MoP (space group P-6m2, #187), WC-type structure, in tension along [0001], other stresses relaxed
functional: r²SCAN
remark: past the first instability in r2SCAN
Mo-P bond length (most elongated bond of this type) under a tensile strain of 32.5%: 2.691 Å
Mo-P bond length (most elongated bond of this type) under a tensile strain of 35%: 2.717 Å
Mo-P bond length (most elongated bond of this type) under a tensile strain of 37.5%: 2.742 Å
Mo-P bond length (most elongated bond of this type) under a tensile strain of 40%: 2.767 Å
Mo-P bond length (most elongated bond of this type) under a tensile strain of 42.5%: 2.794 Å